DFT results

r²SCAN gives LiTaTeO6 (R3, #146) a m_e* of 0.65 m_e. r²SCAN predicts that AgZn2Ga3 (Fddd, #70) has a mean atoms-in-molecules (AIM) basin volume for Ag of 19.0 Å³, a mean atoms-in-molecules (AIM) basin volume for Zn of 15.2 Å³ and a mean atoms-in-molecules (AIM) basin volume for Ga of 17.1 Å³. r2SCAN+rVV10 gives Tl2CaO2 (R-3m, #166) a theoretical bandgap of 1.98 eV. r²SCAN predicts that ZrPtAuZn (F-43m, #216) has a DOS at the Fermi level (SOC included) of 0.51 per eV per atom. r²SCAN predicts that BaAgRu2O8 (C2/m, #12) has a free-carrier plasma frequency of 0.81 eV, a Fermi-surface rms average of v_F of 0.96 ×10⁵ m/s, a figure of merit ρ_0λ of 78.9 ×10⁻¹⁶ Ω m², a plasma frequency along the direction where it is lowest of 0.48 eV, an ω_p,max of 1.15 eV and a resistivity–mean free path product along the best axis of 42.2 ×10⁻¹⁶ Ω m². r²SCAN predicts that CaMo2Ge2C (P4/mmm, #123) has an atomic volume of 16.6 A^3/atom. r²SCAN gives Y4Ga12Sn (Im-3m, #229) an atomic volume of 19.9 A^3/atom. r²SCAN predicts that PuAmO3 (Pnma, #62) has a net spin moment of 2.20 μB per atom.